trigonal I1 Ir1 O6 Tl1 (space group P312) / r2SCAN shifted to the HSE06 gap / calculated onset above band gap 0.04 eV / onset of direct absorption at 10 per μm 1.78 eV / direct absorption at 589 nm 13 per μm / efficiency of an ideal solar cell 0.5 μm thick by direct absorption 29.5 %
monoclinic Br5 Li1 Pu1 Rb1 (space group C2/c) / r2SCAN+U / quadrupole coupling size (Li) 0.023 MHz / highest NQR line (Li) 0.013 MHz
monoclinic Bi1 Ca3 Li2 O6 (space group C2/m) / DFT-r2SCAN / mean Bader basin volume (Li) 3.6 Å³ / mean Bader basin volume (Ca) 11.2 Å³ / mean Bader basin volume (Bi) 15.7 Å³ / mean Bader basin volume (O) 16.0 Å³
type-VIII clathrate Si / DFT-r2SCAN / bulk over shear modulus 1.68 / longitudinal sound speed 8.59 km/s / transverse sound speed 4.95 km/s / mean sound speed 5.49 km/s / Debye temperature 582 K / minimum lattice thermal conductivity 1.3 W/(m K) [measured: Si (Fd-3m): longitudinal speed of sound 9 km/s (anisotropic), transverse speed of sound 5.41 km/s; Si (diamond type, Fd-3m): Debye temperature 625 K]
Ba2Zr6BCl17 (space group I4/m) / r2SCAN+rVV10 / elastic constant (C16) 0.5 GPa
tetragonal As1 Se1 Y2 (space group P4/mmm) / DFT-r2SCAN / electrons per atom (filled shells, Y 4d) 2.1 / electrons per atom (filled shells, As 4s) 1.5 / band centre from the Fermi level (filled shells, As 4s) -11.42 eV / electrons per atom (filled shells, As 4p) 4.0 / band centre from the Fermi level (filled shells, As 4p) -3.29 eV / electrons per atom (filled shells, Se 4p) 4.6
orthorhombic Ni2 Rh5 V1 (space group Fmm2) / DFT-HSE06 / calculated band gap 0.0 eV
C4H4CuN3O3 (space group Pnma) / DFT-HSE06 / calculated band gap 2.2 eV
cubic Ge1 P3 Y4 (space group Pm-3m) / DFT-r2SCAN / formation energy -1.6 eV per atom
orthorhombic Ag1 Cs2 Mn1 S4 (space group Fddd) / r2SCAN+rVV10 / electron mass (along c) 1.2 m_e / electron mass (along b) 2.0 m_e / electron mass (along a) 7.2 m_e
monoclinic Co2 Mn1 Ni8 (space group C2/m) / DFT-r2SCAN / elastic constant (C44) 155 GPa / elastic constant (C55) 71.8 GPa / elastic constant (C66) 144 GPa / elastic constant (C15) -26.8 GPa / elastic constant (C25) -10.0 GPa / elastic constant (C35) 30.5 GPa
TiPt5Zn2 (space group I4/mmm) / DFT-r2SCAN / unscreened plasma energy of free electrons 3.78 eV / least unscreened plasma energy over polarisations 3.66 eV / lowest plasmon 20.79 eV / sunlight absorbed by an opaque piece 39 % / daylight through a 10 nm film 12 % / width of hyperbolic range 0.00 eV
orthorhombic Ir1 Ni5 Zn6 (space group Cmmm) / DFT-r2SCAN / volume 12 Å³ per atom
tetragonal Ir1 Zr3 (space group I-42m) / DFT-r2SCAN / colour CIELAB (L*) 81 / colour CIELAB (a*) -1 / colour CIELAB (b*) 6 / colour CIELAB (C*) 6
trigonal Ca1 Cd1 F6 Sr1 (space group P-31c) / DFT-r2SCAN / volume 17 Å³ per atom
orthorhombic In1 K2 Na1 P2 (space group Ibam) / r2SCAN+rVV10 shifted to the HSE06 gap / refractive index at 589 nm (along a) 2.89 / refractive index at 589 nm (along b) 2.91 / refractive index at 589 nm (along c) 3.12